DFT results

formula	space group	system	theory	remark	result
tetragonal ordered Cs1.5K0.5S	P-4m2	point defect Se_S, sublattice concentration 1/8	HSE06	-	lattice constant a 5.691 Å; lattice constant c 8.044 Å; mean distance from the doped site to its 8 nearest neighbours 3.541 Å; change in volume per atom 1.362 %
MgSc6Ir5	Immm	(001) surface, 13.7 Å film	HSE06	-	density of states within about 0.2 eV of the Fermi level 0.471 states/eV per atom
Pt6Cu5As	Immm	-	SevenNet-0 (machine-learned potential)	without LO-TO splitting	top optical phonon 215 cm-1
CoPtNi2	I4/mmm	(100) surface, 3.6 Å film	r2SCAN	-	work function 5.03 eV
rhombohedral LaIrAs2	R-3m	-	PET-OMat-S (machine-learned potential)	-	lowest optical phonon at the zone centre (negative if imaginary) 93.50 cm⁻¹
Ru2PtNiAl4	Pmm2	-	r2SCAN	-	volume 13.1 Å³/atom
Cs2PbSn2Te4	C2/m	-	optPBE-vdW	doubtful: it includes the strain energy of another functional's geometry	energy of formation -0.65 eV/atom
tetragonal Zr4MoGe3	I4/mcm	-	r2SCAN+rVV10	-	density of states within about 0.4 eV of the Fermi level 0.553 states/eV per atom
orthorhombic Sc3RhNi2SiGe2	Amm2	-	PBEsol	-	density of states within about 0.4 eV of the Fermi level 0.526 states/eV per atom; energy of mixing from Sc3RhNi2Ge3 and Sc3RhNi2Si3 in the Amm2 structure -21.87 meV/atom
ZrTaIr2	P4/mmm	Co substituting for Ir, 1 in 16	r2SCAN+rVV10	-	density of states within about 0.4 eV of the Fermi level 0.670 states/eV per atom
tetragonal Zn3Al	P4/mmm	point defect V_Al^{×}, 32-atom supercell	r2SCAN	-	density of states within about 0.4 eV of the Fermi level 0.268 states/eV per atom
cubic IrIn2	Fm-3m	-	LDA	-	density of states within about 0.2 eV of the Fermi level 0.496 states/eV per atom; mean Fermi velocity 8.156 10⁵ m/s
trigonal Zr6TiBi2	P31m	point defect V_Bi^{×}, 27-atom supercell	r2SCAN	-	mean outward shift of the defect site's first shell of neighbours -0.084 Å; largest shift of a host atom 0.350 Å
monoclinic ordered Ge0.4Si0.6	C2/c	-	PET-MAD-S 1.6 (machine-learned potential)	-	energy of formation 0.00 eV/atom
Sr3NiAg	C2/m	(110) surface, 12.0 Å film	r2SCAN	-	surface energy 0.63 J/m2
orthorhombic MgSc4In3	Pmma	point defect Zr_Sc (site 2 of 2), sublattice concentration 1/16	r2SCAN	-	lattice constant a 10.28 Å; lattice constant b 6.511 Å; lattice constant c 5.331 Å; mean distance from the doped site to its 12 nearest neighbours 3.166 Å; change in volume per atom -0.191 %